Computed values

non-crystalline In-Zn oxide of metal composition In:Zn = 1:2, O atom (bonded to 3 In and 1 Zn; 3.23 Å from the defect) at interstitial H (charge +1; as a hydroxyl; nearest metals Zn at 2.2 Å, Zn at 2.5 Å, In at 2.6 Å, In at 2.6 Å and In at 2.8 Å)
functional: LAK on r2SCAN geometries
remark: such values missed their lab check; a learned potential made the glass
¹⁷O quadrupolar coupling constant C_Q: -1.96 MHz

gaseous Sn(nBu)Cl2, name: butyldichlorotin
functional: CCSD(T)//ωB97X-D3(BJ)
remark: not checked against measurements
vertical IP: 8.37 eV
IP_ad: 7.29 eV
vertical electron affinity (VEA): 2.43 eV
adiabatic electron affinity (EA_a): 3.15 eV
vertical detachment energy (VDE) of the anion: 3.55 eV

amorphous Al2O3 with 7.2 OH per nm², C atom (in a molecule with no bond to the surface; bonded to H, 2 C and Ru; C-C 1.43 to 1.51 Å, C-Ru 2.24 Å; one of 2 alike) of intact adsorbed tricarbonyl(1,3-cyclohexadiene)ruthenium, coverage 0.90 per nm²
functional: r2SCAN ΔSCF on r2SCAN+rVV10 geometries
remark: its lab check passed, but had no case like this; one small patch, and a learned potential made the glass; the surface is metastable, as it has a lower form
E$_B$(C 1s) (adsorbate-free surface E$_{vac}$ = 0, calibrated to one experimental line): 289.89 eV

InGaZnO$_4$ (space group R3m) doped with 3.1×10²¹ cm⁻³ Pb on 25% of the In sites, host crystal with unmixed Ga and Zn layers at its undoped r2SCAN lattice constants, regularly spaced neutral dopants, without spin-orbit effects
functional: DFT (r2SCAN)
remark: not checked against measurements; its carriers are neither clearly free nor bound
mean energy of the Pb s level in the conduction band (above the valence band edge): 1.86 eV
bottom of the Pb s level in the conduction band (above the valence band edge): 1.13 eV
top of the Pb s level in the conduction band (above the valence band edge): 2.14 eV
filling of the Pb s level in the conduction band: 47 %
share on Pb of the Pb s level in the conduction band: 35 %

O-substituted AlSb (F-43m, Sb-site dopant fraction 6.25%, dopant concentration 1.1×10²¹ cm⁻³), neutral dopants in periodic images, cell of undoped host at r2SCAN+rVV10, 3m, no SOC
functional: HSE06 on r2SCAN geometries
remark: not checked against measurements
calculated VBM-referenced mean energy of the in-gap impurity band (IB) for minority spin: 1.30 eV
calculated offset from the valence band maximum to the lower edge of the minority-spin in-gap dopant band: 0.67 eV
calculated upper edge of the minority-spin impurity band in the gap, measured from the valence band maximum: 1.45 eV
occupancy of the minority-spin in-gap impurity band: 0.0 %
dopant (O) contribution to the spin-minority defect band in the gap: 8 %
in-gap IB weight on the NN atoms of O (minority spin, ↓): 27 %

a-Al$_3$O$_3$N, one triplet O2 molecule, saddle-point configuration at one amorphous cell's bottleneck, nearest atom 1.4 Å from the bottleneck center in the gas-free matrix, minimum penetrant–matrix distance O–Al 1.93 Å
functional: r2SCAN+rVV10
remark: a learned potential made the glass; bonds of the glass change; the search can miss sites where the gas takes an electron or reacts; for the intact gas, which may also react with the glass; the gas reacts beyond the saddle; the gas is partly an ion, which semilocal DFT favours; some of the gas's spin passes to the glass; a lower path may be missing
highest harmonic frequency of the guest (host atoms fixed): 1020 cm-1
guest harm. vib. freq. (2nd highest, glass fixed): 510 cm-1
3rd highest harmonic vibrational wavenumber of the guest in the rigid glass: 400 cm-1
harmonic vibrational frequency of the guest's 4th highest mode with the glass atoms frozen: 330 cm-1
harmonic vibrational frequency of the guest's 5th highest mode with the glass atoms frozen: 290 cm-1

Se-doped InAlP$_2$ (P4̅m2), 6.25% Se_P, 1.4×10²¹ cm⁻³, ordered alloy phase, periodic dopants in the neutral charge state, undoped r2SCAN lattice vectors, spin-orbit effects omitted
functional: DFT (r2SCAN)
remark: not checked against measurements
number of conduction-band electrons per donor: 1

melt-quenched amorphous InGaZnO$_4$ (quench rate 270 K/ps), O atom (neighbours Ga at 1.86 Å (which has 4 O), Zn at 2.01 Å (4 O), Zn at 2.06 Å (4 O), In at 2.43 Å (4 O); 5.17 Å from the defect) at an O vacancy holding one H (charge 0; as H on metal; the missing O was bonded to 2 In and 2 Zn; nearest metals Zn at 1.7 Å, Zn at 1.8 Å, Ga at 2.7 Å, In at 2.7 Å and Ga at 3.3 Å)
functional: HSE06 on r2SCAN geometries
remark: a learned potential made the glass; it may ionize in a larger cell; this form is never the stable one in HSE06
local s spin magnetization inside the PAW sphere: 0.012 electrons
atomic p spin population (PAW sphere): 0.058 electrons

single interstitial Mo atom in a-ZrSiO$_4$, most stable site in each amorphous cell, cell-averaged
functional: PBEsol on r2SCAN geometries
remark: not checked against measurements; a learned potential made the glass; this method may prefer other sites
charge-state transition level (4+/2+) referenced to the VBM: 2.05 eV
charge-state transition level (2+/0) referenced to the VBM: 2.74 eV

amorphous In-Ga-Zn oxide (In:Ga:Zn = 1:3:2), O atom (bonded to 3 Ga; 3.04 Å from the defect) at an O vacancy (charge +2; the missing O was bonded to 3 Ga; nearest metals Ga at 1.9 Å, Ga at 2.1 Å, Ga at 2.4 Å, Ga at 3.3 Å and Ga at 3.3 Å)
functional: HSE06 on r2SCAN geometries
remark: such values missed their lab check; a learned potential made the glass; includes a lasting rearrangement of the glass
¹⁷O quadrupolar coupling constant C_Q: 4.90 MHz

self-standing graphene sheet, one impact of a neutral 25 eV F atom, incident along the normal, aimed at a point 0.1 Å from the highest C atom, on a line that passes 0.10 Å from C at the top and 1.36 Å from C at the top, slab at 0 K, at the moment of the greatest force on the projectile
functional: r2SCAN molecular dynamics
remark: one trajectory, not a mean
force on the incident particle: 83.7 eV/Å
projectile–nearest C distance: 0.94 Å
projectile depth d below the host's uppermost atom (d < 0 above it): -0.90 Å
projectile kinetic energy: 5.71 eV

gaseous Re(NH2NH)Cl4
functional: r2SCAN-D4//ωB97X-D3(BJ)
remark: the singlet is spin-contaminated, so the true gap may be twice this; strong spin-orbit coupling is left out
singlet–triplet gap (E$_S$ − E$_T$): 29.9 kJ mol⁻¹

Ge$_2$PtY (Immm, #71), r2SCAN-optimized geometry with lattice parameters a < b < c
functional: LAK
areal ballistic conductance for transport normal to the (111) plane: 0.315 ×10¹⁵ S/m²

rutile (titanium(IV) oxide), Ti-site Pt, charge -1, spin 1/2, about D2h symmetry, nucleus: O with 2 Ti at 1.91 to 1.95 Å and 1 Pt at 2.02 Å, 2.02 Å from the atom with the most spin, mean of 4 alike
functional: PBEsol on HSE06 geometries
¹⁷O A$_{iso}$: -10.7 MHz
anisotropic part b of the ¹⁷O hyperfine interaction (A∥ = a$_{iso}$ + 2b): -1.12 MHz
oxygen-17 quadrupole coupling constant (QCC): -6.04 MHz
net spin within the atom's Voronoi cell: 0.008 electrons

bare β-Si3N4(0001), etch step PF3(g) → F (on 1 Si) + PF2 (on 1 N and 1 Si) (PF3 breaking its P-F bond), 1.50 nm² cell
functional: r2SCAN+rVV10
remark: the surface is metastable, as it has a lower form; charges from the smooth valence density
combined Bader charge of the atoms originally in the gas phase, with the products still adsorbed: -0.14 e

w-aluminium nitride, Al-site Na, charge +2, spin 1, about C3v symmetry, nucleus: Al with 4 N at 1.86 to 1.92 Å, 1.92 Å from the atom with the most spin, mean of 3 alike
functional: DD-PBE0 on HSE06 geometries
remark: the ground state is unsure; may be spin-contaminated; the isotropic part lacks core polarization
a$_{iso}$(²⁷Al): -12.6 MHz
axial part b of the aluminum-27 hyperfine interaction (A∥ = A$_{iso}$ + 2b): 0.49 MHz

biaxially strained GaN(10-10) (−1.5% in plane, otherwise clean), reaction CH3* + H* → CH4(g) (recombinative desorption) at two bonded surface atoms (Ga-CH3 and N-H), surface cell area 1.28 nm²
functional: HSE06-D3(BJ)//r2SCAN+rVV10
remark: r2SCAN+rVV10 missed its lab check on barriers
reaction barrier: 2.48 eV
reverse reaction barrier relative to the adsorbed product state: 1.00 eV

disilicon dinitride oxide (Si$_2$N$_2$O) (Cmc2$_1$, #36), N-site C adjacent to Si-site P, charge -1, spin 1/2, about C1 symmetry, nucleus: O with 1 Si at 1.63 Å and 1 P at 1.74 Å, 1.74 Å from the atom with the most spin
functional: r2SCAN on HSE06 geometries
remark: this charge is never the stable one
oxygen-17 quadrupole coupling constant (QCC): -5.09 MHz
net spin within the atom's Voronoi cell: 0.164 electrons

amorphous In-Ga oxide (In:Ga = 3:1), In atom (bonded to 6 O at 2.06 to 2.48 Å), defect-free, quenched sample 5
functional: DFT (r2SCAN)
remark: such values missed their lab check, which had only other elements; a learned potential made the glass
¹¹⁵In nuclear quadrupole coupling constant (C_Q): 308 MHz
EFG asymmetry parameter η: 0.11

clean TiN(100), C atom (in C4H10N; bonded to 2 H, N and C; one of 2 alike) of the adsorbed product of the step Ta(NtBu)(NEt2)3 → Ta(NtBu)(NEt2)2* + NEt2*, coverage 0.86 × 10¹⁴ cm⁻²
functional: PBEsol ΔSCF on r2SCAN+rVV10 geometries
remark: not checked against measurements; the product may have lower forms; the hole is probably overscreened in this small cell
core-level C 1s binding-energy shift (relative to C bonded to 2 H, N and C in gaseous Ta(NtBu)(NEt2)3, a mean over 6 such atoms, after adding the adsorbate-free surface's work function): -1.70 eV

diffusion of the pair of substitutional Si and a vacancy on Al sites along the Σ5 (310)[001] symmetric tilt grain boundary in θ-CuAl2
functional: RPBE
remark: not checked against measurements
migration barrier E$_m$, [001] direction: 1.20 eV
migration barrier E$_m$, [1-30] direction: 1.49 eV
lowest activation energy for migration along the boundary minus that in the bulk: 0.49 eV
migration barrier in the easiest direction minus the bulk's, plus the segregation energy: -0.47 eV

a-LaAlO$_3$, reaction Al-O + H2 → Al-H + H-O of one molecule with one Al-O bond, at a 1.76 Å Al–O bond taken as representative, attacked Al coordinated to 4 O, leaving O to 2 Al and 1 La at angles of 113° and 125° to the bond, IS with the molecule adjacent
functional: r2SCAN+rVV10
remark: a learned potential made the glass; other bonds change too
net Bader charge of the aluminum atom under attack: 2.46 e
Bader charge on the leaving O atom: -1.61 e
QTAIM charge of the molecule's attacking H atom: -0.01 e
AIM charge on the hydrogen atom being transferred: -0.04 e

gaseous Al(C5Me5)Me2, name: dimethyl(pentamethylcyclopentadienyl)aluminium
functional: binary-encounter-Bethe (BEB) theory on G0W0 levels//ωB97X-D3(BJ)
remark: not checked against measurements
electron ionization (EI) cross-section peak energy: 69 eV

aqueous [Hf(C2O4)2(OH)2(H2O)]²⁻, pentagonal bipyramidal, singlet, ligand bound by 4 carboxyl O; ligand, in any protonation state: oxalate
functional: B3LYP-D4/C-PCM with no outer waters
oxygen–hydrogen bond length for the most positive hydrogen: 0.972 Å
zero point energy E$_{ZP}$: 262.6 kJ mol⁻¹
CN of Hf: 7